Simulation summary

When triclinic Ta2Nb2As7P (space group P1) is calculated with SCAN (remark: doubtful: it includes the strain energy of another functional's geometry), the alloy formation enthalpy from the Cm parent compounds TaNbAs4 and TaNbP4 is 7.394 meV per atom.